1. α-Ga2O3 (R-3c), K on Ga's site: DD-RSH-CAM (remark: this charge state isn't settled) distance from the K atom to its nearest neighbour, O (charge +4) 2.28 Å, displacement of the K atom from the lattice site (charge +4) 1.17 Å, distance from the K atom to its nearest neighbour, O (charge +3) 2.34 Å, displacement of the K atom from the lattice site (charge +3) 1.00 Å
2. yttrium aluminum garnet (Y3Al5O12), K substituting for Al (KAl), Wyckoff 16a site, 6-fold coordinated by O, mean neighbour distance 1.92 Å: HSE06 (remark: this charge state isn't settled) distance from the K atom to its nearest neighbour, O (charge -2) 2.36 Å, displacement of the K atom from the lattice site (charge -2) 0.00 Å